Calculations on a thin (10-10)-oriented layer of Nb2C (thickness ≈ 8 Å, Mo substituted for the outermost Nb) with GGA-PBEsol yield a mean distance to the closest neighbouring atom of 2.118 Å, a vertical height h between the lowest and highest atoms of 6.347 Å and a substituent–host NN distance in the slab of 2.032 Å.
With GGA-PBEsol, we obtain for a thin (001)-oriented layer of Cu (thickness ≈ 11 Å, Au substituted for the outermost Cu) a mean distance to the closest neighbouring atom of 2.524 Å, a vertical height h between the lowest and highest atoms of 9.463 Å and a substituent–host NN distance in the slab of 2.728 Å.
Calculations on a sheet of Sb4Te3S3 with LDA yield a mean distance to the closest neighbouring atom of 2.672 Å, a vertical height h between the lowest and highest atoms of 5.512 Å, a lattice parameter a of 7.965 Å, a b of 10.44 Å, an avg. distance from Te to its 3 NNs of 3.012 Å and an avg. distance from S to its 3 NNs of 2.638 Å.
With GGA-PBEsol, we obtain for the (11-20) In5N2As3 surface [R3m, No. 160] (slab thickness = 4.0 Å) a mean distance to the closest neighbouring atom of 2.275 Å, a film thickness (nucleus to nucleus) of 3.115 Å and a min. internuclear distance of 2.066 Å.
With rev-vdW-DF2, we obtain for a sheet of WO2 [P63/mmc] (2 layers) a mean distance to the closest neighbouring atom of 2.051 Å, a vertical height h between the lowest and highest atoms of 7.532 Å and an average spacing between neighboring layers of 5.053 Å.
With GGA-PBE, we obtain for a thin (111)-oriented layer of Ga3Lu (thickness ≈ 10 Å, In substituted for the outermost Ga) a mean distance to the closest neighbouring atom of 2.938 Å, a vertical height h between the lowest and highest atoms of 8.406 Å and a substituent–host NN distance in the slab of 3.060 Å.
With GGA-PBEsol, we obtain for the (001) FeSi-type PtAl surface (slab thickness = 7.3 Å) a mean distance to the closest neighbouring atom of 2.525 Å, a film thickness (nucleus to nucleus) of 5.561 Å and a min. internuclear distance of 2.490 Å.
Calculations on a thin (001)-oriented layer of Al6Co (thickness ≈ 13 Å, Ga substituted for the outermost Al) with GGA-PBE yield a mean distance to the closest neighbouring atom of 2.603 Å, a vertical height h between the lowest and highest atoms of 12.09 Å and a substituent–host NN distance in the slab of 2.712 Å.
Calculations on an isolated sheet of Sb3GaSe4Te2 [Cm, No. 8] (1 ML) with PBE+D3(BJ) yield a mean distance to the closest neighbouring atom of 2.776 Å, a vertical height h between the lowest and highest atoms of 6.811 Å, a lattice parameter a of 4.027 Å and a b of 6.945 Å.
Calculations on the (11-20) Mo3CrC2N2 surface [P-3m1, No. 164] (slab thickness = 4.2 Å) with GGA-PBEsol yield a mean distance to the closest neighbouring atom of 2.010 Å, a film thickness (nucleus to nucleus) of 2.652 Å and a min. internuclear distance of 1.947 Å.
Calculations on the (110) WAs2 surface [C2/m, No. 12] (slab thickness = 9.3 Å) with GGA-PBE yield a mean distance to the closest neighbouring atom of 2.550 Å, a film thickness (nucleus to nucleus) of 8.448 Å and a min. internuclear distance of 2.457 Å.
Calculations on the (100) BVS4 surface [I-4, No. 82] (slab thickness = 5.0 Å) with GGA-PBEsol yield a mean distance to the closest neighbouring atom of 1.981 Å, a film thickness (nucleus to nucleus) of 2.389 Å and a min. internuclear distance of 1.949 Å.
With r²SCAN, we obtain for the (111) cubic BaCl2 surface [Fm-3m, No. 225] (slab thickness = 8.4 Å) a mean distance to the closest neighbouring atom of 3.149 Å, a film thickness (nucleus to nucleus) of 6.396 Å and a min. internuclear distance of 3.129 Å.
With LDA, we obtain for the (11-20) CuPt-ordered AlGaAs2 surface (slab thickness = 10.0 Å) a mean distance to the closest neighbouring atom of 2.425 Å, a film thickness (nucleus to nucleus) of 8.428 Å and a min. internuclear distance of 2.404 Å.
Calculations on the (100) AlIn2Sb3 surface [I-4m2, No. 119] (slab thickness = 9.2 Å) with r²SCAN yield a mean distance to the closest neighbouring atom of 2.751 Å, a film thickness (nucleus to nucleus) of 7.478 Å and a min. internuclear distance of 2.653 Å.
Calculations on the (11-20) C2Si surface [P3m1, No. 156] (slab thickness = 5.9 Å) with r²SCAN yield a mean distance to the closest neighbouring atom of 1.614 Å, a film thickness (nucleus to nucleus) of 4.901 Å and a min. internuclear distance of 1.397 Å.
With GGA-PBE, we obtain for the (11-20) PbTaSe2 surface [P-6m2, No. 187] (slab thickness = 7.0 Å) a mean distance to the closest neighbouring atom of 2.663 Å, a film thickness (nucleus to nucleus) of 5.472 Å and a min. internuclear distance of 2.468 Å.
With r2SCAN+D3(BJ), we obtain for an isolated sheet of Sb2Se2Te [R-3m, No. 166] (1 ML) a mean distance to the closest neighbouring atom of 2.870 Å, a vertical height h between the lowest and highest atoms of 7.143 Å and a lattice parameter a of 4.095 Å.
Calculations on the (10-10) Al6C3SeS2 surface [P31m, No. 157] (slab thickness = 15.5 Å) with GGA-PBEsol yield a mean distance to the closest neighbouring atom of 2.026 Å, a film thickness (nucleus to nucleus) of 14.46 Å and a min. internuclear distance of 1.834 Å.
Calculations on the (110) L10 NiPt surface [P4/mmm, No. 123] (slab thickness = 5.7 Å) with GGA-PBEsol yield a mean distance to the closest neighbouring atom of 2.550 Å, a film thickness (nucleus to nucleus) of 3.727 Å and a min. internuclear distance of 2.528 Å.
Calculations on a thin (110)-oriented layer of RuHf (thickness ≈ 11 Å, Ga substituted for the outermost Hf) with GGA-PBEsol yield a mean distance to the closest neighbouring atom of 2.643 Å, a vertical height h between the lowest and highest atoms of 8.679 Å and a substituent–host NN distance in the slab of 2.653 Å.
With r²SCAN, we obtain for the (100) RhLaSi3 surface [I4mm, No. 107] (slab thickness = 4.2 Å) a mean distance to the closest neighbouring atom of 2.537 Å, a film thickness (nucleus to nucleus) of 2.368 Å and a min. internuclear distance of 2.366 Å.
With GGA-PBE, we obtain for the (100) TiZrO4 surface [I-4m2, No. 119] (slab thickness = 5.9 Å) a mean distance to the closest neighbouring atom of 1.906 Å, a film thickness (nucleus to nucleus) of 4.869 Å and a min. internuclear distance of 1.754 Å.
With GGA-PBE, we obtain for the (110) InSb surface (slab thickness = 14.1 Å) a mean distance to the closest neighbouring atom of 2.860 Å, a film thickness (nucleus to nucleus) of 12.31 Å and a min. internuclear distance of 2.845 Å.
With GGA-PBEsol, we obtain for the (100) CuCsO surface [Cmcm, No. 63] (slab thickness = 8.9 Å) a mean distance to the closest neighbouring atom of 2.219 Å, a film thickness (nucleus to nucleus) of 5.880 Å and a min. internuclear distance of 1.832 Å.
With GGA-PBEsol, we obtain for the (11-20) Ga4InSb5 surface [R3m, No. 160] (slab thickness = 4.4 Å) a mean distance to the closest neighbouring atom of 2.628 Å, a film thickness (nucleus to nucleus) of 3.131 Å and a min. internuclear distance of 2.606 Å.
Calculations on Ba6N2BiSb [P-6m2, No. 187] with GGA-PBE (remark: doubtful) yield a mean distance to the closest neighbouring atom of 2.919 Å and a unit cell dimension c of 6.722 Å.
Calculations on the (010) TiSi surface [Cmmm, No. 65] (slab thickness = 6.3 Å) with GGA-PBE yield a mean distance to the closest neighbouring atom of 2.633 Å, a film thickness (nucleus to nucleus) of 4.188 Å and a min. internuclear distance of 2.632 Å.
Calculations on a thin (101)-oriented layer of AlTh2 (thickness ≈ 9 Å, In substituted for the outermost Al) with GGA-PBEsol yield a mean distance to the closest neighbouring atom of 3.064 Å, a vertical height h between the lowest and highest atoms of 7.351 Å and a substituent–host NN distance in the slab of 3.105 Å.
Calculations on the (100) Cs2Se3 surface [Cmc21, No. 36] (slab thickness = 12.2 Å) with GGA-PBE yield a mean distance to the closest neighbouring atom of 2.876 Å, a film thickness (nucleus to nucleus) of 11.63 Å and a min. internuclear distance of 2.372 Å.
Calculations on the (11-20) surface of BAlAsSb [P3m1] (7.5 Å film) with GGA-PBEsol yield a mean distance to the closest neighbouring atom of 2.245 Å, a film thickness (nucleus to nucleus) of 7.033 Å and a min. internuclear distance of 2.052 Å.
Calculations on the (10-10) surface of TaAl [R-3m] (6.7 Å film) with GGA-PBE yield a mean distance to the closest neighbouring atom of 2.775 Å, a film thickness (nucleus to nucleus) of 4.919 Å and a min. internuclear distance of 2.760 Å.